DFT results

## vanadium arsenide in I4₁md, no. 109
DFT (r2SCAN) results
mean atoms-in-molecules (AIM) basin volume for V: 10.8 Å3
mean atoms-in-molecules (AIM) basin volume for As: 19.6 Å3

## CuBaAs in P6₃/mmc, no. 194
r2SCAN+rVV10 results
mean atoms-in-molecules (AIM) basin volume for Ba: 26.4 Å3
mean atoms-in-molecules (AIM) basin volume for Cu: 18.2 Å3
mean atoms-in-molecules (AIM) basin volume for As: 29.5 Å3

## AgSe6I2 in P-1
r2SCAN+rVV10 results
mean atoms-in-molecules (AIM) basin volume for Ag: 19.2 Å3
mean atoms-in-molecules (AIM) basin volume for Se: 26.7 Å3
mean atoms-in-molecules (AIM) basin volume for I: 39.9 Å3

## CrAlAsO₆ in P3̄1c, no. 163
r2SCAN+U results
mean atoms-in-molecules (AIM) basin volume for Al: 3.1 Å3
mean atoms-in-molecules (AIM) basin volume for Cr: 7.3 Å3
mean atoms-in-molecules (AIM) basin volume for As: 5.7 Å3
mean atoms-in-molecules (AIM) basin volume for O: 11.0 Å3